Calculated properties

Calculations on MgCd3O4 [Pmmm] with DFT-HSE06 (remark: doubtful) yield a computed electronic band gap of 1.26 eV.
With DFT-HSE06, we obtain for a (0001) film of intermetallic Mg$_6$Ir$_2$Rh (about 8 Å thick (on the ordered crystal's own axes), with Ag for the outermost Mg) a workfunction of 4.14 eV.